Calculated properties

Calculations on perovskite-phase SrTiO₃ with Ba occupying 1 of the Sr sites in 4 formula units ((001) film at +1% biaxial strain, space group Pmm2, pseudocubic axes a ≤ b) with PBEsol (remark: the same calculation in r2SCAN+rVV10 missed its lab check; for one orientation of the dopants; the cell is polar, so this may be a frozen ferroelectric's response; its symmetry isn't settled; r2SCAN+rVV10 missed a lab check of how strain shifts anatase's soft mode; omits the quantum motion that keeps real SrTiO3 non-polar) yield a soft-mode frequency along a of 94 cm-1, a soft-mode frequency along b of 94 cm-1, a soft-mode frequency along c of 91 cm-1, a soft-mode share of the ionic permittivity along a of 0.10, a soft-mode share of the ionic permittivity along b of 0.10 and a soft-mode share of the ionic permittivity along c of 0.54. With rev-vdW-DF2, we obtain for the reaction CCCH(O)O* → CCCHO* + O* on Mo(321) a C-O distance in the transition state (breaking bond) of 1.75 Å, a magnitude of the transition state's imaginary frequency (rigid slab) of 378 cm-1, a net Bader charge on the adsorbate in the transition state of -2.61 e and a zero-point correction to the forward barrier of -0.04 eV. Calculations on the etch step *RuCl2 + *Cl → RuCl3(g) (the Ru is an adatom, and takes Cl from the terrace) on Ru(0001) with a terrace Cl coverage of 6.0 nm⁻² (periodic surface cell, 1.01 nm² in area) with RPBE//r2SCAN+rVV10 (remark: not checked against measurements; the open-shell product is less sure) yield an overall barrier (largest rise from any state to a later one, desorption included) of 2.14 eV. With HSE06//r2SCAN+rVV10, we obtain for the reaction OH(surface) + HF(g) → F(surface) + H2O(g) on hydroxylated β-Ga₂O₃(010) surface (5.8 terminal OH nm⁻², 5.8 bridging OH nm⁻²) after substitution of F for 2.9 OH nm⁻² (periodic surface cell, 1.37 nm² in area) (remark: not checked against measurements) a mean reaction energy (from zero up to this coverage) of -0.44 eV and a mean reaction energy (from 0.7 per nm² up to this coverage) of -0.43 eV. With rev-vdW-DF2//r2SCAN+rVV10, we obtain for the reaction Ru(tmm)(CO)3 → Ru(tmm)(CO)2* + CO (Ru(tmm)(CO)3 = tricarbonyl(trimethylenemethane)ruthenium) at a full inhibitor layer of 3-hexyne (bound by hexyne + H* → C6H11*; 2.7 per nm²) on amorphous MoO₃ with an OH density of 4.1 nm⁻², as a model of native Mo oxide (1.46 nm² of surface per supercell) (remark: not checked against measurements; one patch of a glass that a learned potential made) a reaction energy (from the separated reactants to the adsorbed products) of 1.31 eV and a reaction energy (from the separated reactants to the separated products) of 1.35 eV. Calculations on gaseous Co(O)H (name: hydridooxocobalt) with ωB97M-V//ωB97X-D3(BJ) yield a H 1s share of the orbital emptied by vertical ionization of 55 %, a O 2p share of the orbital emptied by vertical ionization of 28 %, a Co 4s share of the orbital emptied by vertical ionization of 13 % and a root-mean-square radius of the orbital emptied by vertical ionization of 1.7 Å. With ωB97M-V//ωB97X-D3(BJ), we obtain for gaseous MoCp2(OMe) (name: bis(cyclopentadienyl)(methoxo)molybdenum) a Mo 4d share of the extra electron's orbital in the relaxed anion of 74 %, a C 2p share of the extra electron's orbital in the relaxed anion of 18 % and a root-mean-square radius of the extra electron's orbital in the relaxed anion of 1.7 Å. With PBEsol ΔSCF on r2SCAN+rVV10 geometries, we obtain for a surface O atom (bonded to Hf, and to Hf of the adsorbate; accepting an H bond from O; level with the adsorbate-free surface's top heavy atom) beside the adsorbed product of the step O-Hf(C5H5)(NMe2)2* + H2O → O-Hf(C5H5)(NMe2)(OH)* + HNMe2 (earlier: HfCp(NMe2)3 binds at O-H and loses NMe2 as HNMe2) on hydroxyl-covered monoclinic HfO₂(1̄11) with OH densities of 2.3 nm⁻² (terminal) and 2.3 nm⁻² (bridging) (areal coverage of 0.76 per square nanometer) (remark: its lab check passed, but had no case like this; the product may have lower forms) a core-level O 1s binding energy (from the vacuum level of the adsorbate-free surface, calibrated to one measured line) of 535.02 eV and a core-level O 1s binding-energy shift (relative to the substrate's own line) of -0.33 eV. With PBE0-D3(BJ)/SMD//B3LYP-D4 with 12 explicit outer waters, we obtain for the aqueous equilibrium [Ce(HO2)(H2O)6]²⁺ + HO2⁻ ⇌ [Ce(HO2)2(H2O)5]⁺ + H2O (ligand, in any protonation state: peroxide) (remark: the same calculation in ωB97M-V/SMD missed its lab check; the method's mean absolute error on like measurements is 2.2 log units) a log10 of the binding constant at 25 °C of 4.8. Calculations on substitutional Cu at the Ru site of the Σ5 (310)[001] symmetric tilt grain boundary in CsCl-type RuAl (replacing Ru at the most compressed boundary site, coverage of one solute atom per 0.84 nm²) with r²SCAN (remark: not checked against measurements) yield a segregation energy from a substitutional site in bulk RuAl (negative if bound) of 0.63 eV. With transition-state theory on ωB97M-V//r2SCAN+rVV10, we obtain for (dimethylamino)dimethyl(3,3,3-trifluoropropyl)silane adsorbed on a-Si₃N₄ surface bearing 4.3 NH₂ groups and 4.3 NH groups per nm² (1.16 nm² of surface per supercell) (remark: not checked against measurements; one patch of a glass that a learned potential made; the slab has a lower form) a Arrhenius activation energy of molecular desorption (250 °C) of 0.85 eV, a log10 of the rate constant of molecular desorption in s⁻¹ (150 °C) of 8.6, a log10 of the rate constant of molecular desorption in s⁻¹ (250 °C) of 10.5, a log10 of the rate constant of molecular desorption in s⁻¹ (350 °C) of 11.8 and a log10 of the rate constant of molecular desorption in s⁻¹ (450 °C) of 12.8. Calculations on the reaction O-H* + HfCl4 → O-HfCl3* + HCl at a full inhibitor layer of aniline (bound by aniline + OH* → C6H6N* + H2O; 4.3 per nm²) on amorphous InGaZnO4 with 6.9 OH per nm² (1.16 nm² cell) with optB88-vdW//r2SCAN+rVV10 (remark: not checked against measurements; from a constrained structure, not a true saddle; one patch of a glass that a learned potential made; the slab has a lower form; the top may be a constrained point on the way into the layer) yield a transition-state energy (relative to the separated reactants) of 0.87 eV, an activation barrier (from the adsorbed state) of 1.54 eV and a shift of the transition-state energy by the inhibitor (inhibited less uninhibited surface, each at its best site) of 2.53 eV.